2H-aluminum nitride, pair made of a substitutional Hf impurity at the Al site and the H interstitial, charge -1, spin 1/2, about C1 symmetry, nucleus: Al with 4 N at 1.87 to 1.92 Å, 2.97 Å from the atom with the most spin | PBEsol on HSE06 geometries (remark: the isotropic part lacks core polarization) | isotropic ²⁷Al hyperfine coupling a 23.8 MHz | axial ²⁷Al hyperfine coupling b (A∥ = a + 2b) 6.91 MHz